DFT results

formula	case	method	remark	diffusion barrier of the Ar_RhV_Rh pair along [-101] [eV]	diffusion barrier of the Ar_RhV_Rh pair along [1-21] [eV]
migration of argon in the plane of the coincidence interface between Rh(111) and the Ti-terminated (111) face of TiN	commensurate 16:13 interface supercell, rotated 13.9°, TiN strained -0.4%/-0.4%	RPBE	the same calculation in r2SCAN missed its lab check; an idealized interface	2.07	2.07